1. tetragonal ordered Ba0.5Sr0.5Te (space group No. 123), neutral Ba vacancy, 32-atom supercell, referenced to the pure elements: r²SCAN formation energy 6.72 eV